Within r2SCAN+rVV10//rev-vdW-DF2, the cyclic fragment cyclo[CH(SiI)CHCHCHCH] adsorbed at the Si/Ti-terminated (131) facet of C54-TiSi2, with a < b < c (remark: the same calculation in rev-vdW-DF2 missed its lab check) is found to have a formation energy referenced to gas-phase HI, SiH4, CH4 and H2 of 3.52 eV.
Within PBEsol on r2SCAN geometries, Si vacancy (V_Si) diffusion in rhodium silicide (Pnma, #62) (self-diffusion, cell setting with b < a < c, chemical potentials bounded by the elemental phases or spontaneous vacancy formation, competing compounds not considered) (remark: the same calculation in r2SCAN missed its lab check; a lower path may be missing; diffusion in real samples may be far faster) is found to have a Q with thermal equilibrium vacancies (Rh-rich limit) of 2.70 eV and a Q with thermal equilibrium vacancies (Si-rich limit) of 4.47 eV.
An In atom (bonded to 4 O at 2.02 to 2.34 Å and 1 N at 2.17 Å; bonded to the added N; 2.2 Å into the amorphous In2O3 from the interface) at an O vacancy with 2 N in place of 2 O beside it (charge +3; spin moment 1 μB; 1.0 Å into the amorphous In2O3 from the interface) in a stack of amorphous In2O3 with an amorphous HfO2 overlayer was studied in HSE06 hybrid DFT (remark: one small model of the interface; includes a wider rearrangement of the stack; an unsure alignment; atoms move off their sites; the defect has rebonded away from its first site), where its indium partial atomic charge (IAO scheme, ground state) equals 1.15 e.
Within HSE06 hybrid DFT, O_i near the HfO2/GaN(0001) interface (4.4 Å into a-HfO2, interface 2 = N-face (000-1) GaN in contact with HfO2, 3 Hf + 1 O bonding in the 0 charge state, 4 Hf bonding in the -2 charge state) (remark: one site in one model; includes a wider rearrangement of the stack; not converged with the cell's size; this method missed its lab check) is found to have a Hubbard U of the defect level, U_eff, with q = -1 as the middle charge state of -0.76 eV.
Within r2SCAN meta-GGA, In on Ga's site next to interstitial O in β-Ga2O3 (C2/m) (in its lowest form at each charge) (remark: not checked against measurements) is found to have a trace of the relaxation volume tensor for q = -2, E_F at the VBM of 15.4 Å3, a defect relaxation volume in charge state -2 at E_F = E_CBM of 1.0 Å3, a biaxial strain coefficient of the formation energy ((001) plane, tensile strain positive) in charge state -2, Fermi energy at the valence-band maximum of -207 meV/% and a ∂E_form/∂ε for [100] uniaxial loading with free lateral relaxation, tensile strain positive, charge -2, Fermi energy at the VBM of 52 meV/%.
Al2Sc (Fd-3m, #227) was studied in RPBE on rescaled r2SCAN geometries, where its bulk N(E_F) equals 0.631 states/(eV atom).
The band of the antisymmetric deformation of CH3 bonded to Si (6 modes per cell) at the reacting site before the step O-SiMe3* + InMe3 → O-InMe2* + SiMe4 (earlier: SiMe3(NMe2) binds at O-H and loses NMe2 as HNMe2) on (101) surface of α-cristobalite SiO2 with 4.9 Q³ silanols/nm² (in-plane cell area of 1.6 nm²) was studied in r2SCAN+rVV10 (remark: not checked against measurements), where its IR band intensity per simulation cell (electric field along the surface normal) equals 9.0 km/mol.
Within HSE06 hybrid DFT, Ga on Al's site next to Si on Al's site in theta-Al2O3 (C2/m) (charge 0, spin 1/2, on the Al site with 4 O at a mean 1.77 Å and the Al site with 4 O at a mean 1.77 Å, about C1 symmetry, nucleus: O with 1 Ga at 1.90 Å and 3 Al at 1.91 to 1.94 Å, 3.37 Å from the atom with the most spin) (remark: this charge is never the stable one) is found to have a ¹⁷O HFC principal value A_ii (lowest in magnitude) of -72.6 MHz, a principal component of A(¹⁷O) with the second-largest magnitude of -72.8 MHz, a ¹⁷O principal hyperfine coupling constant (largest in magnitude) of -97.6 MHz and a core-polarization contribution to the ¹⁷O isotropic hyperfine coupling constant of 5.47 MHz.